First-principles data

orthorhombic hafnium palladium silicide (Hf3Pd4Si4) in Immm
functional: MACE-MPA-0 (machine-learned potential)
min. optical phonon freq. at Γ (imag. as negative): 70.38 1/cm

zinc silicate-II, -3% uniaxial strain along [001], other dimensions held
functional: DFT (PBEsol)
min. optical phonon freq. at Γ (imag. as negative): 97.68 1/cm
mean electronic dielectric constant ε∞: 3.471
directionally averaged long-wavelength refractive index: 1.863
birefringence (ne − no): -0.036
measured: unstrained Zn2SiO4 (rhombohedral, R-3): size of the birefringence 0.02; unstrained Zn2SiO4 (willemite, R-3): refractive index 1.691 (at 589 nm)

monoclinic lanthanum ruthenium tin silicide (LaRuSnSi) in P21/m
functional: DFT (PBEsol)
min. optical phonon freq. at Γ (imag. as negative): 50.43 1/cm

orthorhombic Li2HgSiS2Se2 in Fmm2
functional: r²SCAN+D3(BJ)
min. optical phonon freq. at Γ (imag. as negative): 37.89 1/cm
mean electronic dielectric constant ε∞: 5.692
directionally averaged long-wavelength refractive index: 2.386

hexagonal yttrium iron arsenide (Y6FeAs2) in P-62m
functional: DFT (LDA)
min. optical phonon freq. at Γ (imag. as negative): 50.51 1/cm

tetragonal RuCuAl2 intermetallic in P4/mmm
functional: DFT (r2SCAN)
min. optical phonon freq. at Γ (imag. as negative): 146.2 1/cm

InSn3 in I-42d
functional: MACE-MPA-0 (machine-learned potential)
min. optical phonon freq. at Γ (imag. as negative): 16.34 1/cm

AgCu2VSe4 in P-42m
functional: DFT (r2SCAN)
min. optical phonon freq. at Γ (imag. as negative): 56.25 1/cm

tetragonal cesium uranate in I4/mmm, +2.25% biaxial strain in the (001) plane
functional: DFT (PBEsol)
min. optical phonon freq. at Γ (imag. as negative): 62.43 1/cm
mean electronic dielectric constant ε∞: 4.097
directionally averaged long-wavelength refractive index: 2.024
birefringence (ne − no): -0.251

tetragonal calcium tantalum oxide (CaTa7O9) in P4/mmm
functional: hybrid DFT (HSE06)
min. optical phonon freq. at Γ (imag. as negative): -122.9 1/cm

Zn4S2SeTe in I-42m
functional: Stillinger-Weber (force field)
min. optical phonon freq. at Γ (imag. as negative): 117.9 1/cm

rhombohedral Cu5HF4 in R-3m
functional: PET-MAD-S 1.6 (machine-learned potential)
min. optical phonon freq. at Γ (imag. as negative): -94.28 1/cm